{"compound": "LaMnSbO6", "space_group": "P312", "system": "(11-20) surface, 7.7 Å film", "method": "hybrid DFT (HSE06)", "average nearest-neighbour interatomic distance [Å]": 1.913, "film thickness t from the outermost nuclear positions [Å]": 6.972, "min. internuclear distance [Å]": 1.722}